compound; symmetry; system; functional; remark; lattice thermal conductivity κL at 200 K [W/(m·K)]; lattice thermal conductivity κL at 400 K [W/(m·K)]; lattice thermal conductivity κL at 600 K [W/(m·K)]
3C-SiC; F-43m; interstitial Cl, charge +1, no free-carrier scattering, 1e20 defects/cm³; HSE06 (partly with r2SCAN force constants) + T-matrix and Boltzmann transport; "the same calculation in r2SCAN missed its lab check on dopants that give free carriers; the defect's scattering is probably a little low; may not be converged in the phonon mesh; from a small supercell, whose images affect the defect strongly"; 364; 191; 135
AlN (aluminum nitride); -; interstitial Li, q = +1, defect density 1×10²⁰ cm⁻³, without phonon-carrier scattering, orientational average; r2SCAN + T-matrix and Boltzmann transport; "this method missed its lab check on dopants that give free carriers; the defect's scattering is probably a little low"; 439; 170; 109
diamond (carbon); -; Re on a lattice site, charge state -1, free-carrier scattering neglected, defect concentration 1 × 10²⁰ cm⁻³; r2SCAN + T-matrix and Boltzmann transport; this method missed its lab check on dopants that give free carriers; 482; 424; 390
GaAs (gallium(III) arsenide); -; I substituting for As, charge state +2, free-carrier scattering neglected, defect concentration 1 × 10²⁰ cm⁻³; PBEsol (partly with r2SCAN force constants) + T-matrix and Boltzmann transport; "the same calculation in r2SCAN missed its lab check on dopants that give free carriers; the defect's scattering is probably a little low"; 28.0; 15.9; 11.1
rhombohedral ZnInGaO4 (indium gallium zinc oxide); R3m, No. 160; Ti substituting for Zn, orientationally averaged, ordered configuration, 1×10²⁰ cm⁻³ defects in the +2 charge state, without scattering by free carriers; HSE06 (partly with r2SCAN force constants) + T-matrix and Boltzmann transport; "the same calculation in r2SCAN missed its lab check on dopants that give free carriers; the defect's scattering is probably a little low; the real, disordered material conducts heat much less well"; 35.2; 15.7; 10.2